Simulation summary

Task: estimate the EAM (force field) result for the (100) surface of Mo₂W₅ (Fmmm) (6.3 Å slab).
Answer: surface energy 2.8 J/m2

Task: estimate the PBE result for the (110) surface of InZrCN (P4/mmm) (7.0 Å film).
Answer: surface energy 0.9 J/m2

Q: What does PBEsol give for the (10-10) surface of wurtzite indium(III) antimonide (11.9 Å slab)?
A: The surface energy is 0.4 J/m2.

Q: What does LDA give for the (001) surface of CrB-type calcium monosilicide (5.8 Å slab) (remark: doubtful: it includes the strain energy of another functional's geometry)?
A: The surface energy is 1.1 J/m2.

Task: estimate the PBEsol result for the (110) surface of InSr₂PO₆ (Fm-3m) (8.2 Å slab).
Answer: surface energy 1.7 J/m2

Q: What does PET-OMat-S (machine-learned potential) give for the (001) surface of TiZr₂C₃ (Immm) (4.9 Å slab)?
A: The surface energy is 3.0 J/m2.

Q: What does PET-OMAD-S (machine-learned potential) give for the (001) surface of B27 titanium monosilicide (10.0 Å slab)?
A: The surface energy is 2.5 J/m2.

Task: estimate the optB86b-vdW result for the (100) surface of monoclinic cobalt monogermanide (5.8 Å slab) (remark: doubtful: it includes the strain energy of another functional's geometry).
Answer: surface energy 2.0 J/m2

Q: What does PET-OMat-S (machine-learned potential) give for the (100) surface of BiCuOTe (P4/nmm) (6.0 Å slab)?
A: The surface energy is 0.4 J/m2.

Q: What does PBE give for the (010) surface of calcium orthoplumbate (Pbam) (19.8 Å slab)?
A: The surface energy is 1.0 J/m2.

Q: What does PET-MAD-S 1.6 (machine-learned potential) give for the (11-20) surface of AuSbTe₂ (R3m) (4.2 Å slab)?
A: The surface energy is 0.3 J/m2.

Task: estimate the PBE result for the (100) surface of SnSi₄CGe₄ (Imm2) (3.8 Å slab).
Answer: surface energy 0.7 J/m2

Q: What does LDA give for the (0001) surface of C40 TaSi2 (P6222) (6.5 Å film)?
A: The surface energy is 2.7 J/m2.

Q: What does LDA give for the (111) surface of cuprite-structure silver(I) oxide (8.0 Å slab)?
A: The surface energy is 0.7 J/m2.

Task: estimate the MACE-MPA-0 (machine-learned potential) result for the (11-20) surface of LuRbSe₂ (R-3m) (4.2 Å slab).
Answer: surface energy 0.4 J/m2

Task: estimate the PBE result for the (11-20) surface of In₃PAsSb (P3m1) (6.5 Å slab) (remark: doubtful: it includes the strain energy of another functional's geometry).
Answer: surface energy 0.4 J/m2

Q: What does PBE give for the (10-11) surface of Cu₃Ni₂ (R-3m) (8.6 Å slab) (remark: doubtful: it includes the strain energy of another functional's geometry)?
A: The surface energy is 1.9 J/m2.

Task: estimate the PBEsol result for the (001) surface of cristobalite-type germania (P4₁2₁2) (11.0 Å slab) (remark: doubtful: it includes the strain energy of another functional's geometry).
Answer: surface energy 1.5 J/m2

Q: What does LDA give for the (010) surface of Zr2NiP (P21/m) (3.6 Å film) (remark: doubtful: it includes the strain energy of another functional's geometry)?
A: The surface energy is 2.4 J/m2.

Q: What does PBE give for the (010) surface of Ni2GeSi (P21/m) (5.1 Å film)?
A: The surface energy is 1.5 J/m2.

Q: What does WC give for the (100) surface of Pt₂GeSi (Pmn2₁) (7.3 Å slab) (remark: doubtful: it includes the strain energy of another functional's geometry)?
A: The surface energy is 1.6 J/m2.

Task: estimate the r2SCAN result for the (100) surface of MoTa (Cmmm) (6.4 Å slab) (remark: doubtful: it includes the strain energy of another functional's geometry).
Answer: surface energy 3.5 J/m2

Q: What does vdW-DF-cx give for the (110) surface of ordered chalcopyrite zinc tin phosphide (6.0 Å slab)?
A: The surface energy is 1.0 J/m2.

Task: estimate the PET-OMAD-S (machine-learned potential) result for the (001) surface of anti-rutile dititanium nitride (7.5 Å slab).
Answer: surface energy 2.7 J/m2